Simulation summary

crystal & space group & system & method & energy of substitution [eV] \\
\hline
La & I4/mmm, tetragonal & Zr_La center, 1/36 substitution & PBEsol & 0.49 \\
SiGe & P-3m1, trigonal & Pb_Ge center (next to 4 Si), 1/16 substitution & LDA & 1.41 \\